Relaxed structures from a DFT study of the aqueous cleavage of the Si-H bond of Si(OSiH3)(SiH3)2-H (a cluster model of silicon's native oxide) by water (helped by NH3); 3 further explicit waters

They can include metastable forms and fragments. Learned potentials proposed many of the starting structures.

The reactants' complex (21 H, 1 N, 5 O and 4 Si atoms, singlet), relaxed in B3LYP-D4 in a continuum of water:
31
pbc="F F F"
Si 0.731 -1.703 -1.057
O -0.683 -1.271 -0.306
Si -2.272 -0.914 -0.683
Si -2.964 0.961 0.557
Si -2.522 -0.519 -2.991
H -3.105 -2.088 -0.303
O 2.547 -1.621 2.844
N 0.686 2.044 -1.332
O 3.588 0.615 1.641
O 1.128 1.719 1.385
O -0.019 -0.646 2.438
H 0.848 -3.18 -1.075
H 0.717 -1.187 -2.447
H 1.852 -1.114 -0.297
H -2.797 0.742 2.017
H -2.19 2.165 0.159
H -4.403 1.203 0.269
H -3.959 -0.253 -3.265
H -1.728 0.666 -3.408
H -2.088 -1.691 -3.796
H 2.742 -2.383 2.279
H 3.008 -0.857 2.414
H 0.887 3.028 -1.524
H 1.313 1.503 -1.932
H -0.262 1.873 -1.673
H 2.721 1.095 1.536
H 4.117 1.169 2.235
H 0.633 0.942 1.728
H 0.924 1.776 0.405
H -0.307 -1.002 1.577
H 0.856 -1.07 2.604

The products' complex (21 H, 1 N, 5 O and 4 Si atoms, singlet), relaxed in B3LYP-D4 in a continuum of water:
31
pbc="F F F"
Si 0.136 2.852 0.773
O -1.08 1.746 0.776
Si -1.34 0.108 0.562
Si -2.918 -0.046 -1.188
Si -2.214 -0.666 2.615
H -0.316 -2.129 -3.295
O 2.119 -0.478 1.813
N 1.678 0.025 -1.784
O 0.012 -3.281 -0.336
O 3.69 0.892 0.049
O 0.025 -0.657 0.196
H -0.473 4.2 0.864
H 1.039 2.643 1.931
H 0.929 2.756 -0.477
H -4.181 0.678 -0.867
H -3.28 -1.462 -1.476
H -2.374 0.542 -2.446
H -1.223 -0.479 3.714
H -3.459 0.053 3.01
H -2.543 -2.118 2.552
H 1.842 0.034 2.587
H 1.294 -0.559 1.245
H 2.501 0.414 -1.275
H 1.962 -0.784 -2.344
H 1.285 0.739 -2.406
H -0.295 -3.346 -1.252
H 3.627 1.842 0.228
H -0.558 -1.41 -3.354
H 3.166 0.458 0.771
H 0.952 -0.265 -1.048
H -0.002 -2.303 -0.139

An intermediate (21 H, 1 N, 5 O and 4 Si atoms, singlet), relaxed in B3LYP-D4 in a continuum of water:
31
pbc="F F F"
Si 2.039 0.836 2.755
O 0.705 0.638 1.833
Si 0.395 0.606 0.007
Si 1.429 2.67 -0.448
Si 1.575 -1.41 -0.305
H -1.062 0.58 0.288
O -2.018 2.321 -2.562
N -2.028 -1.427 -1.992
O -1.051 -1.238 2.717
O -2.356 -2.436 0.621
O -0.133 0.524 -1.827
H 3.281 0.784 1.936
H 2.017 2.142 3.468
H 2.113 -0.242 3.778
H 0.405 3.692 -0.819
H 2.219 3.246 0.679
H 2.352 2.562 -1.616
H 2.343 -1.878 0.884
H 2.545 -1.301 -1.435
H 0.642 -2.515 -0.677
H -1.723 3.178 -2.22
H -1.301 1.687 -2.295
H -1.277 -0.677 -2.007
H -2.143 -1.795 -1.017
H -1.761 -2.197 -2.614
H -2.917 -1.034 -2.318
H -0.534 -1.884 3.222
H -1.852 -2.007 1.358
H -2.089 -3.368 0.647
H 0.581 0.487 -2.482
H -0.396 -0.546 2.44
